First-principles data

ZnO [P3m1, trigonal] was studied in DFT-HSE06, where its theoretical largest spacing between adjacent energy levels near the Fermi level equals 2.501 eV and its theoretical HOMO-LUMO energy gap ΔE$_{HL}$ equals 2.501 eV. As measured, ZnO (phase not stated) has a band gap of 3.35 eV (bulk literature value). Within DFT-r2SCAN, a cadmium-for-palladium substitution in pyrite-type PdN$_2$ [Pa$\bar{3}$, cubic] (25% Cd-doped) is found to have a theoretical HOMO-LUMO energy gap ΔE$_{HL}$ of 0.000 eV.